Calculated properties

At the PET-MAD-S 1.6 (machine-learned potential) level, monoclinic Zn2Ga4SeS7 (Pm) (remark: doubtful: it includes the strain energy of another functional's geometry) shows a ZnGa2Se4–ZnGa2S4 mixing energy (R3m endmembers as reference) of -0.633 meV/atom.
According to rev-vdW-DF2, ZnGa2Se2S2 (Pm) has a ZnGa2Se4–ZnGa2S4 mixing energy (R3m endmembers as reference) of 8.246 meV/atom.